The Be-vacancy pair (Be_Ga–V_As) in zinc-blende gallium arsenide in F-43m, No. 216 (charge +1, spin 1/2, about Cs symmetry, nucleus: As with 4 Ga at 2.45 to 2.47 Å, 2.46 Å from the atom with the most spin, mean of 2 alike) was studied in DD-PBE0 on HSE06 geometries (remark: this charge is never the stable one; the isotropic part lacks core polarization), where its ⁷⁵As isotropic hfcc equals 21.5 MHz and its ⁷⁵As dipolar hyperfine coupling A_dip (A∥ = A_iso + 2A_dip) equals 12.4 MHz.